First-principles data

P-62m Pd2Si(11-21) on P3121 GeO2(10-10)
functional: r2SCAN+rVV10
smallest cross-interface atomic separation: 1.67 angstrom

SnNb2O6 (100) deposited on trigonal SiO2 (10-10)
functional: r2SCAN+rVV10
smallest cross-interface atomic separation: 1.64 angstrom

P-3m1 Sb2Te(0001) on Ibam Ba2ZnBi2(010)
functional: r2SCAN+rVV10
smallest cross-interface atomic separation: 3.49 angstrom
interface dipole Δ: 1.20 eV

NdS (100) deposited on GeSe (001)
functional: r2SCAN+rVV10
smallest cross-interface atomic separation: 2.90 angstrom
interface dipole Δ: -1.82 eV

Fe2B (101) deposited on Mg2V2O7 (010)
functional: r2SCAN+rVV10
smallest cross-interface atomic separation: 1.95 angstrom
interface dipole Δ: -0.871 eV

Pm-3m LaZn(111) on P-4m2 CdZnTe2(001) [zincblende (100)], fit 4
functional: r2SCAN+rVV10
smallest cross-interface atomic separation: 2.46 angstrom
interface dipole Δ: -0.204 eV

Ti3InN (100) deposited on cubic C (100)
functional: r2SCAN+rVV10
smallest cross-interface atomic separation: 2.01 angstrom

ZrB12 (111) deposited on cubic HfO2 (111), lattice match 3
functional: r2SCAN+rVV10
smallest cross-interface atomic separation: 1.47 angstrom
interface dipole Δ: 1.62 eV

CuSe2 (010) deposited on Cu2ZnGeS4 (001)
functional: r2SCAN+rVV10
smallest cross-interface atomic separation: 2.36 angstrom
interface dipole Δ: 0.282 eV

NbSe2 (0001) deposited on FeAs2 (010), lattice match 2
functional: r2SCAN+rVV10
smallest cross-interface atomic separation: 2.82 angstrom
interface dipole Δ: 0.709 eV

orthorhombic BaTiO3 (100) deposited on cubic C (100)
functional: r2SCAN+rVV10
smallest cross-interface atomic separation: 1.41 angstrom

Pr2O2Se (01-11) deposited on Cu3VSe4 (100)
functional: r2SCAN+rVV10
smallest cross-interface atomic separation: 2.25 angstrom

P-6m2 NbN(10-10) on Pn-3m SiC2N4(100)
functional: r2SCAN+rVV10
smallest cross-interface atomic separation: 1.76 angstrom
interface dipole Δ: -1.72 eV

LaPd3 (111) deposited on AlN (10-10)
functional: r2SCAN+rVV10
smallest cross-interface atomic separation: 2.17 angstrom
interface dipole Δ: -0.854 eV

Cu (110) deposited on ZnAs (100)
functional: r2SCAN+rVV10
smallest cross-interface atomic separation: 2.41 angstrom
interface dipole Δ: -0.660 eV

BaNb4O6 (001) deposited on GaAs (110)
functional: r2SCAN+rVV10
smallest cross-interface atomic separation: 2.74 angstrom
interface dipole Δ: -1.84 eV

R-3c Cr2O3(01-12) on P3221 SiO2(10-10)
functional: r2SCAN+rVV10
smallest cross-interface atomic separation: 1.66 angstrom

Fm-3m Pt(111) on Immm Na2PtO2(011)
functional: r2SCAN+rVV10
smallest cross-interface atomic separation: 2.87 angstrom
interface dipole Δ: 3.62 eV

F-43m CdSe(110) on P41212 SiO2(100)
functional: r2SCAN+rVV10
smallest cross-interface atomic separation: 2.12 angstrom

TaNi2 (110) deposited on InSbS3 (001)
functional: r2SCAN+rVV10
smallest cross-interface atomic separation: 2.15 angstrom
interface dipole Δ: 0.210 eV

Bi4Se3 (0001) deposited on Ca2SnO4 (010)
functional: r2SCAN+rVV10
smallest cross-interface atomic separation: 2.36 angstrom
interface dipole Δ: 1.28 eV

Ti (10-10) deposited on InBO3 (10-14)
functional: r2SCAN+rVV10
smallest cross-interface atomic separation: 1.98 angstrom
interface dipole Δ: -0.440 eV

Pt (111) deposited on ferroelectric orthorhombic HfO2 (110), lattice match 2
functional: r2SCAN+rVV10
smallest cross-interface atomic separation: 2.07 angstrom
interface dipole Δ: 1.62 eV

Nb (100) deposited on Ca2SnO4 (101)
functional: r2SCAN+rVV10
smallest cross-interface atomic separation: 1.99 angstrom
interface dipole Δ: 1.14 eV